Simulation summary

Calculations on an O vacancy near the o-HfO2(100)/a-SiO2 interface (interface 1, 0.7 Å deep in orthorhombic HfO2, Hf coordination 2) with HSE (remark: one site in one model) yield a net spin magnetic moment in charge state +1 of 1 Bohr magnetons, a d(Hf–Hf), shortest across the vacancy in the +1 charge state of 3.61 Å and a Hirshfeld spin moment of the Hf atom carrying the most spin, charge state +1 of 0.38 Bohr magnetons.
With HSE, we obtain for an N vacancy near the interface of SiO2 on Si3N4 (model 2) (2.2 Å deep in the a-Si3N4 layer measured from interface 2, bonded to 3 Si) (remark: one site in one model) a net spin magnetic moment in charge state +2 of 1 Bohr magnetons, a d(Si–Si), shortest across the vacancy in the +2 charge state of 3.35 Å and a Hirshfeld spin moment of the Si atom carrying the most spin, charge state +2 of 0.24 Bohr magnetons.